| Crystal | Case | Functional | Remark | Result |
|---|---|---|---|---|
| amorphous phase of In-Ga-Zn-O with 5:1:3 cation stoichiometry | O atom (bonded to 3 In; 2.70 Å from the defect) at an O vacancy holding two H (charge 0; as two H on metals; the missing O was bonded to 2 In and 2 Zn; nearest metals In at 2.1 Å, Zn at 2.3 Å, In at 2.4 Å, Zn at 2.6 Å and Zn at 3.7 Å) | LAK on r2SCAN geometries | such values missed their lab check; a learned potential made the glass | NQCC C_Q for ¹⁷O 4.55 MHz |
| corundum (alumina) | Ge–C complex (Ge_Al–C_O), C1 geometry, q = 0 | r2SCAN meta-GGA | - | bond length r(C–Ge) in the defect centre 1.826 angstrom; net integrated spin magnetization 1 μ_B |
| the aqueous equilibrium [Cd(HSO4)(H2O)5]⁺ ⇌ [Cd(SO4)(H2O)5] + H⁺ | ligand, in any protonation state: sulfate | ωB97M-V/SMD//B3LYP-D4 with 12 explicit outer waters plus a DLPNO-CCSD(T) correction found without them | the same calculation in ωB97M-V/SMD missed its lab check; the method's mean absolute error on like measurements is 1.9 log units | pKa value at 25 °C -1.1 |
| elementary reaction cyclo[C(CH3)(SiCl)CHCHCHCH]_ads → cyclo[C(CH3)(Si)CHCHCHCH]_ads + Cl_ads over Si-terminated ZrSi2(021) (axis setting c < a < b) | - | harmonic transition-state theory on RPBE//rev-vdW-DF2 | - | log10 kf(200 °C) in s⁻¹ 12.2; log10 kf(300 °C) in s⁻¹ 12.5; log10 kf(400 °C) in s⁻¹ 12.7; base-10 logarithm of the per-site reverse rate constant in s⁻¹ at 300 °C and unit coverages 1.8 |
| dissociation of adsorbed SiIOCH(CH3)2 into adsorbed SiOCH(CH3)2 and I on Si/Ti-terminated C54 TiSi2(131) (a < b < c setting) | - | harmonic transition-state theory on rev-vdW-DF2 | this method missed its lab check on barriers | log10 kf(200 °C) in s⁻¹ 12.1; log10 kf(300 °C) in s⁻¹ 12.1; log10 kf(400 °C) in s⁻¹ 12.2; base-10 logarithm of the per-site reverse rate constant in s⁻¹ at 300 °C and unit coverages 8.6 |
| 2×1-reconstructed silicon (100) surface with each dimer capped by one NH2 and one H, every NH2 at the same end along the row | reaction N-H* + ZrCp(NMe2)3 → N-Zr(C5H5)(NMe2)2* + HNMe2 (first ligand exchange), A_cell = 1.18 nm² | HSE06-D3(BJ)//r2SCAN+rVV10 | its k-points omit Γ, so the gap may be too wide | theoretical initial band gap Eg of the thin slab with its surface states 1.96 eV; position of the slab's highest filled level on the vacuum scale prior to the reaction step -4.82 eV; E_LUMO − E_vac of the slab before reaction -2.85 eV; theoretical band gap Eg of the thin slab with surface states at the transition-state geometry 1.99 eV; theoretical E_gap (thin slab, incl. surface states, after reaction, any gas product removed) 1.97 eV; highest occupied level of the slab relative to the vacuum level after the reaction and removal of any gaseous product -4.41 eV |
| O interstitial near the amorphous Al2O3/amorphous SiO2 interface | 0.3 Å into the amorphous SiO2 from interface 2, bonded to 1 Al + 1 O + 1 Si at charge 0, bonded to 3 Al at charge -2 | HSE06 hybrid DFT | one site in one model; its depth differs with its charge; this method missed its lab check | Et − Ev (0/-2), a-Al2O3 1.91 eV; Ec − E(0/-2), amorphous Al2O3 3.53 eV; Et − Ev (0/-2), a-SiO2 2.39 eV; Ec − E(0/-2), amorphous SiO2 5.08 eV |
| β-Si3N4(0001) with 6.0 F and 6.0 NH per nm² | etch step (*N)2(*NH)SiF + HF(g) + HF(g) → (*N)(*NH)SiF2 + *NH + HF(g) (HF breaking the Si-N back bond (to *N), with a second HF as the proton's relay), 1.50 nm² cell | r2SCAN+rVV10 | not checked against measurements | energy of co-adsorption of both molecules prior to reaction (exothermic negative) -0.79 eV |